HSE06 hybrid DFT gives SnNd₃N (Pm-3m) a density of states N(E) averaged over approximately E_F ± 0.2 eV of 0.465 states/eV per atom, a spin polarization near the Fermi level of 17.12 % and a largest atomic spin magnetic moment of 2.970 Bohr magnetons.

DFT (PBEsol) predicts that NiRhSc₂ (P4/mmm) has a density of states N(E) averaged over approximately E_F ± 0.2 eV of 0.502 states/eV per atom, an average Fermi velocity of 4.963 10⁵ m/s, a Voigt–Reuss–Hill shear modulus of 51.86 GPa, an E_Hill of 137.9 GPa, a C11 of 202.2 GPa and a C12 of 94.62 GPa.

HLE17 predicts that AuAg₂ (I4/mmm) (under biaxial strain of +1% in the (001) plane) has a density of states N(E) averaged over approximately E_F ± 0.2 eV of 0.238 states/eV per atom and an average Fermi velocity of 12.76 10⁵ m/s.

DFT (PBEsol) gives Co₂Cr (Immm) a density of states N(E) averaged over approximately E_F ± 0.2 eV of 1.339 states/eV per atom, an average Fermi velocity of 2.649 10⁵ m/s, a spin polarization near the Fermi level of -26.80 %, a Voigt–Reuss–Hill shear modulus of 144.0 GPa, an E_Hill of 367.4 GPa and a largest atomic spin magnetic moment of 0.595 Bohr magnetons.

BEEF-vdW predicts that Zr2C (P-3m1) has a density of states N(E) averaged over approximately E_F ± 0.2 eV of 0.716 states/eV per atom and an average Fermi velocity of 2.885 10⁵ m/s.

HSEsol gives NaK₃N₄Cl₂ (Cm) a density of states N(E) averaged over approximately E_F ± 0.2 eV of 0.282 states/eV per atom.

DFT (PBEsol) gives Pd3PtIn4 (Pm) a density of states N(E) averaged over approximately E_F ± 0.2 eV of 0.409 states/eV per atom.

r2SCAN meta-GGA predicts that Cu2Sb-type AlMnGe (P4/nmm) (under biaxial strain of -2% in the (110) plane) has a density of states N(E) averaged over approximately E_F ± 0.2 eV of 0.318 states/eV per atom, a spin polarization near the Fermi level of 43.68 %, a largest atomic spin magnetic moment of 2.503 Bohr magnetons, a strain energy of 11.62 meV per atom and a ⟨σ_∥⟩ (tension positive) of -6.497 GPa. Measurements on unstrained AlMnGe (Cu2Sb type, P4/nmm) find an ordered moment of 1.7 μB (for Mn, M(I) site).